compound & symmetry & system & theory & electronic DOS in a window of about ±0.2 eV centered on the Fermi energy [states/eV per atom] \\
\hline
orthorhombic Au$_{2}$Cu(100) slab & Pnma & 8.3 Å thin film & BLYP & 0.314 \\